Computed values

Crystal; Symmetry; Method; Remark; ΔHf [eV per atom]
CdAl4Sb4Te; R3m; PET-OMAD-S (machine-learned potential); -; -0.16
Hf2S2SeTe; P3m1; PBEsol; doubtful: it includes the strain energy of another functional's geometry; -1.32
NbWS3Se; P3m1; rVV10; -; -0.92
Pd2AgAl; P4/mmm; LAK; -; -0.56
Ta3NbRu4; Imm2; RPA@r²SCAN; -; -0.33
CsCuClBr; Cmcm; BEEF-vdW; -; -1.29
Zr2TiC3; Immm; MS-B86bl; -; -0.86
PbGe3; I-42d; PBEsol; -; 0.16